Crystal	Space group	Method	Cell volume per atom [Å^3/atom]
MoW₂S₅Se	Cm, #8	PBE+D3(BJ)	17.7
ScInSi2O7	C2	PBE	12.1
NiPdGeSi	Pmn2₁, #31	PET-OMat-S (machine-learned potential)	14.4
CSi₃	R3m, #160	PET-MAD-S 1.6 (machine-learned potential)	14.6
Sr₃LiAsO₆	R-3c, #167	PBEsol	12.9
Sn4S7O	P1	MACE-MPA-0+D3(BJ) (machine-learned potential)	20.6
Co3Cu3Al2	R-3m	PBEsol	11.4
Sn3PbSe4	Pm-3m	PET-OMat-S (machine-learned potential)	28.4
SnPtS4	P2/m	PBE+D3(BJ)	20.0
Al₂Sc₂InYN₆	C2, #5	PBE	11.4
barium cadmium tin arsenide Ba₄CdSnAs₄	Cm, #8	PBEsol	32.1
SiGe	Imm2, #44	PET-OMat-S (machine-learned potential)	21.9